Computed values

DFT (r2SCAN) predicts that Ru2AlSi2 (P-3m1) has a net spin moment of 0.00 μB/atom.

DFT (r2SCAN) predicts that KTmS₂ (R3̄m) (remark: 4f moments left out) has a net spin moment of 0.00 μB/atom.

DFT (r2SCAN) gives RhTi₄N₃ (R3̄m) a net spin moment of 0.00 μB/atom.

r²SCAN+rVV10 gives BaPbF6 (P-1) a net spin moment of 0.00 μB/atom.

DFT (r2SCAN) gives BaMoO₄ (P6̄) a net spin moment of 0.00 μB/atom.

DFT (r2SCAN) predicts that LiSc₂O₃ (Cmmm) has a net spin moment of 0.00 μB/atom.

r²SCAN+rVV10 predicts that Sc4CI4Cl (C2/m) has a net spin moment of 0.00 μB/atom.

r²SCAN+rVV10 predicts that La₂H₃ (P3̄m1) has a net spin moment of 0.17 μB/atom.

DFT (PBEsol) gives LiPd₄H₃ (I4̄m2) a net spin moment of 0.00 μB/atom.

DFT (r2SCAN) predicts that CuIn2Ge2P5 (C2) has a net spin moment of 0.00 μB/atom.

DFT (r2SCAN) gives La3AlO6 (Cmc21) a net spin moment of 0.00 μB/atom.

DFT (r2SCAN) predicts that BaCa₂H₆ (P6̄2m) has a net spin moment of 0.00 μB/atom.